At the RPBE level, an ordered substitutional alloy with Ge occupying 1/8 of the Ga sites in gallium arsenide (GaAs) (space group F-43m, #216) (neutral Ga7GeAs8 cell of symmetry F-43m) shows a mean lattice constant a (of the host's cell) of 5.846 Å.
According to RPBE, an ordered alloy with Ti on 1 of 16 Ge sites in Ge (space group Fd-3m) (neutral Ge15Ti cell of symmetry F-43m) has a mean lattice constant a (of the host's cell) of 5.848 Å.
According to RPBE, an ordered alloy with Ti on 1 of 16 Si sites in Si (space group Fd-3m) (neutral Si15Ti cell of symmetry F-43m) has a mean lattice constant a (of the host's cell) of 5.552 Å.
At the PBEsol level, an ordered substitutional alloy with C occupying 1/8 of the P sites in indium phosphide (InP) (space group F-43m, #216) (neutral In8P7C cell of symmetry F-43m) shows a mean lattice constant a (of the host's cell) of 5.770 Å.
At the PBEsol level, an ordered substitutional alloy with N occupying 1/16 of the C sites in carbon (C) (space group Fd-3m, #227) (neutral C15N cell of symmetry R3m) (remark: may be of another magnetic state) shows a mean lattice constant a (of the host's cell) of 3.573 Å, a mean cell angle α (of the host's cell) of 88.84 degrees, a mean cell angle β (of the host's cell) of 91.16 degrees and a mean cell angle γ (of the host's cell) of 91.16 degrees.
According to RPBE, an ordered substitutional alloy with Al occupying 1/2 of the Ga sites in gallium nitride (GaN) (space group P6_3mc, #186) (wurtzite structure, neutral GaAlN2 cell of symmetry P3m1, Al fills whole (0001) planes) has a mean lattice constant a (of the host's cell) of 3.193 Å and a mean lattice constant c (of the host's cell) of 5.178 Å.
At the RPBE level, an ordered substitutional alloy with Y occupying 1/2 of the Al sites in aluminum nitride (AlN) (space group P6_3mc, #186) (wurtzite structure, neutral AlYN2 cell of symmetry P3m1, Y fills whole (0001) planes) shows a mean lattice constant a (of the host's cell) of 3.509 Å and a mean lattice constant c (of the host's cell) of 5.534 Å.